According to HSE, a (001)-oriented film of Ge2 Ir1 La1 (about 9 Å thick) has a vacuum work function of 4.1 eV.
At the GGA-PBEsol level, a rhombohedral Al2 Co1 Ti1(11-20) slab [R-3m] (4.1 Å film) shows a vacuum work function of 4.0 eV.
At the GGA-PBEsol level, a hexagonal Cu2 Hf1(10-11) slab [P6/mmm] (11.2 Å film) shows a vacuum work function of 4.3 eV.
At the HSE12 level, an orthorhombic Ni2 Sn1 Y2(010) slab [Immm] (8.3 Å film) shows a vacuum work function of 3.5 eV.
At the r²SCAN level, a tetragonal Mn3 Nb2 Ta1(110) slab [P4/mmm] (4.3 Å film) shows a vacuum work function of 4.4 eV.
According to BEEF-vdW, a tetragonal Rh2 W1(101) slab [I4_1/amd] (7.6 Å film) has a vacuum work function of 4.8 eV.
According to r²SCAN, a rhombohedral Ni1 Rh4 Si2(10-11) slab [R-3m] (10.3 Å film) has a vacuum work function of 4.4 eV.
At the r²SCAN level, a tetragonal Al1 Mn1 Pt2(110) slab [P4/mmm] (16.1 Å film) (remark: not the ground state) shows a vacuum work function of 4.7 eV.